## dried amorphous SiO2, with strained, exposed Si and 1.4 free OH per nm², reaction BuSH → SBu* + H* (by S-H scission, opening one of the surface's Si-O bonds; BuSH = butanethiol), 1.45 nm² cell, gas at 10 Pa
transition-state theory on r2SCAN+rVV10 results
remark: this method missed its lab check on sticking probabilities; one patch of a glass that a learned potential made; the slab has a lower form
Arrhenius activation energy of the reaction from the adsorbed state (250 °C): 0.42 eV
log10 of the prefactor of the reaction from the adsorbed state in s⁻¹ (250 °C): 12.9
log10 of the rate constant of the reaction from the adsorbed state in s⁻¹ (250 °C): 8.8
log10 of the reverse rate constant in s⁻¹ (250 °C): 1.6
log10 of the forward rate per site in s⁻¹, ignoring the reverse reaction (250 °C): 4.3